Calculated properties

wurtzite CoO(0001) with 5.7 bridging OH per nm² (a model of cobalt's native oxide), reaction O-H* + Ru(tmm)(CO)3 → O-Ru(CO)3(tmm·H)* (Ru(tmm)(CO)3 = tricarbonyl(trimethylenemethane)ruthenium) at a full inhibitor layer of acetic acid (bound by AcOH + OH* → C2H3O2* + H2O; 5.7 per nm²), less one molecule per cell,, 1.40 nm² cell, gas at 10 Pa | transition-state theory on HSE06-D3(BJ)//r2SCAN+rVV10 (remark: not checked against measurements; a higher saddle may lie on the way; an unconfirmed saddle; other bonds change too; with estimated vibrations) | log10 of the reverse rate constant in s⁻¹ (250 °C): -7.1
clean (110) surface of tungsten, reaction MoCp2H2 → MoH(C5H5)2* + H* (MoCp2H2 = bis(cyclopentadienyl)dihydridomolybdenum), A = 1.13 nm², P = 10 Pa | transition-state theory on optB88-vdW//r2SCAN+rVV10 (remark: r2SCAN+rVV10 missed its lab check on sticking probabilities) | log10 of the reverse rate constant in s⁻¹ (250 °C): 8.7 | log10 of the reaction probability per collision (250 °C): 0.0
clean (100)-oriented TiN surface, reaction [C2H3O2]* + Hf(NMe2)4 → NMe2* + [C2H3O2]Hf(NMe2)3* (Hf(NMe2)4 = tetrakis(dimethylamido)hafnium) at a full inhibitor layer of acetic acid (bound by AcOH → C2H3O2* + ½ H2; 5.6 per nm²), less one molecule per cell,, A = 1.78 nm², P = 10 Pa | transition-state theory on optB88-vdW//r2SCAN+rVV10 (remark: not checked against measurements; with estimated vibrations) | log10 of the reverse rate constant in s⁻¹ (250 °C): 10.2
(101) surface of α-cristobalite SiO₂ with 4.9 single Si-OH groups per nm², reaction O-H* + MoCl5 → O-MoCl4* + HCl, A = 1.63 nm², P = 10 Pa | transition-state theory on r2SCAN+rVV10 (remark: this method missed its lab check on sticking probabilities; a higher saddle may lie on the way) | log10 of the reverse rate constant in s⁻¹ (250 °C): 12.7 | log10 of the reaction probability per collision (250 °C): 0.0
amorphous Ta₂O₅ film surface with an areal OH density of 4.7/nm², reaction MoCl5 → MoCl4* + Cl* at a full inhibitor layer of (dimethylamino)trimethylsilane (bound by SiMe3(NMe2) + H* → SiC3H9* + C2H7N; 3.9 per nm²), less one molecule per cell,, A = 1.27 nm², P = 10 Pa | transition-state theory on optB88-vdW//r2SCAN+rVV10 (remark: not checked against measurements; a higher saddle may lie on the way; a product has no bond to the surface, and might desorb; an unconfirmed saddle; one patch of a glass that a learned potential made; the slab has a lower form; with estimated vibrations) | log10 of the reverse rate constant in s⁻¹ (400 °C): 3.3
amorphous Al2O3 with 7.2 F per nm², reaction F* + aniline → NHPh* + HF, 1.11 nm² cell, gas at 10 Pa | transition-state theory on optB88-vdW//r2SCAN+rVV10 (remark: r2SCAN+rVV10 missed its lab check on sticking probabilities; one patch of a glass that a learned potential made; the slab has a lower form) | log10 of the reverse rate constant in s⁻¹ (250 °C): 12.0 | log10 of the reaction probability per collision (250 °C): -7.8
clean (111) surface of platinum, reaction Mo(cht)(CO)3 → C10H7MoO3* + H* (by C-H scission; Mo(cht)(CO)3 = tricarbonyl(cycloheptatriene)molybdenum), A = 1.07 nm², P = 10 Pa | transition-state theory on r2SCAN+rVV10 (remark: this method missed its lab check on sticking probabilities; a lower, reacted state exists; crowded by its periodic images; its electronic state is in doubt) | log10 of the reverse rate constant in s⁻¹ (250 °C): 7.0 | log10 of the reaction probability per collision (250 °C): 0.0
clean (0001) surface of ruthenium, reaction [C6H13S]* + Ru(tmm)(CO)3 → [C6H13S]Ru(tmm)(CO)2* + CO (Ru(tmm)(CO)3 = tricarbonyl(trimethylenemethane)ruthenium) at a full inhibitor layer of hexanethiol (bound by HexSH → C6H13S* + ½ H2; 5.7 per nm²), A = 1.57 nm², P = 10 Pa | transition-state theory on optB88-vdW//r2SCAN+rVV10 (remark: not checked against measurements; a higher saddle may lie on the way; a spectator ligand has slipped on or left its metal; from a constrained structure, not a true saddle; with estimated vibrations) | log10 of the reverse rate constant in s⁻¹ (250 °C): -1.8
clean (110) surface of molybdenum, reaction MoCl5 → MoCl4* + Cl* at a full inhibitor layer of butanoic acid (bound by nPrCOOH → C4H7O* + O* + ½ H2; 3.9 per nm²), A = 1.54 nm², P = 10 Pa | transition-state theory on optB88-vdW//r2SCAN+rVV10 (remark: not checked against measurements; from a constrained structure, not a true saddle; other bonds change too; the inhibitors move aside, over an unknown barrier; the top may be a constrained point on the way into the layer; with estimated vibrations) | log10 of the reverse rate constant in s⁻¹ (400 °C): 11.3
disordered RuO2 layer on Ru(0001), with 3.8 OH per nm² (a model of ruthenium's native oxide), reaction O-H* + Ru(tmm)(CO)3 → O-Ru(CO)3(tmm·H)* (Ru(tmm)(CO)3 = tricarbonyl(trimethylenemethane)ruthenium) at a full inhibitor layer of bis(dimethylamino)dimethylsilane (bound by SiMe2(NMe2)2 + H* → SiC4H12N* + C2H7N; 1.9 per nm²), 1.57 nm² cell, gas at 10 Pa | transition-state theory on rev-vdW-DF2//r2SCAN+rVV10 (remark: not checked against measurements; from a constrained structure, not a true saddle; its electronic state is in doubt; one patch of a glass that a learned potential made; other bonds change too; the true top may be higher; with estimated vibrations) | log10 of the reverse rate constant in s⁻¹ (250 °C): 9.7
bare Cu(111), reaction HfCp(NMe2)3 → C11H22HfN3* + H* (by C-H scission; HfCp(NMe2)3 = (cyclopentadienyl)tris(dimethylamido)hafnium), 0.88 nm² cell, gas at 10 Pa | transition-state theory on optB88-vdW//r2SCAN+rVV10 (remark: r2SCAN+rVV10 missed its lab check on sticking probabilities) | log10 of the reverse rate constant in s⁻¹ (250 °C): 11.2 | log10 of the reaction probability per collision (250 °C): -0.8
bare C54-TiSi2(001), reaction BuPO3H2 → O2P(OH)Bu* + H* (by O-H scission; BuPO3H2 = butylphosphonic acid), 1.57 nm² cell, gas at 10 Pa | transition-state theory on r2SCAN+rVV10 (remark: this method missed its lab check on sticking probabilities; other bonds change too; the slab has a lower form) | log10 of the reverse rate constant in s⁻¹ (250 °C): 7.9
amorphous HfO2 with 6.7 OH per nm², reaction Hf(NEtMe)4 → HfC12H32N4(H)* (in which the surface's O-H bond parts, with what it took from the surface in brackets; Hf(NEtMe)4 = tetrakis(ethylmethylamido)hafnium) at a full inhibitor layer of acetic acid (bound by AcOH + OH* → C2H3O2* + H2O; 6.7 per nm²), less one molecule per cell,, 1.19 nm² cell, gas at 10 Pa | transition-state theory on HSE06-D3(BJ)//r2SCAN+rVV10 (remark: not checked against measurements; one patch of a glass that a learned potential made; with estimated vibrations) | log10 of the reverse rate constant in s⁻¹ (250 °C): -2.2
amorphous Si3N4 with 4.3 NH2 and 4.3 NH per nm², reaction [C2H3O2]* + Hf(MeCp)2Me2 → Me* + [C2H3O2]Hf(MeCp)2Me (Hf(MeCp)2Me2 = dimethylbis(methylcyclopentadienyl)hafnium) at a full inhibitor layer of acetic acid (bound by AcOH + NH2* → C2H3O2* + NH3; 4.3 per nm²), less one molecule per cell,, 1.16 nm² cell, gas at 10 Pa | transition-state theory on ωB97M-V//r2SCAN+rVV10 (remark: not checked against measurements; from a constrained structure, not a true saddle; its edge-sharing tetrahedra may be unusually reactive; one patch of a glass that a learned potential made; the slab has a lower form; with estimated vibrations) | log10 of the reverse rate constant in s⁻¹ (250 °C): -9.4 | log10 of the reaction probability per collision (250 °C): -13.4
amorphous TiO₂ film surface with an areal OH density of 4.1/nm², reaction O-[C3H9Si]* + HfCl4 → O-HfCl3* + [C3H9Si]Cl at a full inhibitor layer of (dimethylamino)trimethylsilane (bound by SiMe3(NMe2) + H* → SiC3H9* + C2H7N; 3.4 per nm²), A = 1.46 nm², P = 10 Pa | transition-state theory on optB88-vdW//r2SCAN+rVV10 (remark: not checked against measurements; from a constrained structure, not a true saddle; includes a rearrangement of the surface; one patch of a glass that a learned potential made; the top may be a constrained point on the way into the layer; with estimated vibrations) | log10 of the reverse rate constant in s⁻¹ (250 °C): 2.3
(0001)-oriented hexagonal La₂O₃ with a hydroxyl-terminated surface carrying 10.0 OH sites per nm², reaction O-H* + HfCl4 → O-HfCl3* + HCl, A = 1.20 nm², P = 10 Pa | transition-state theory on rev-vdW-DF2//r2SCAN+rVV10 (remark: this method missed its lab check on sticking probabilities; a higher saddle may lie on the way; other bonds change too; the saddle may be that of another motion; the slab has a lower form; the surface has many forms, and lower ones may exist; with estimated vibrations) | log10 of the reverse rate constant in s⁻¹ (250 °C): 10.5 | log10 of the reaction probability per collision (250 °C): 0.0
Cu₂O(100) with 5.6×10¹⁴ cm⁻² bridging OH (copper native oxide model), reaction O-H* + MoCp2H2 → O-MoH2(C5H5)* + CpH (with that O pulled off the surface; MoCp2H2 = bis(cyclopentadienyl)dihydridomolybdenum), A = 1.43 nm², P = 10 Pa | transition-state theory on optB88-vdW//r2SCAN+rVV10 (remark: r2SCAN+rVV10 missed its lab check on sticking probabilities; other bonds change too; with estimated vibrations) | log10 of the reverse rate constant in s⁻¹ (250 °C): 3.8